Task: estimate the r2SCAN result for orthorhombic perovskite InBiO3 (Pna2_1) (under biaxial strain of +1% in the (010) plane) (remark: without LO-TO splitting).
Answer: top optical phonon 588 cm-1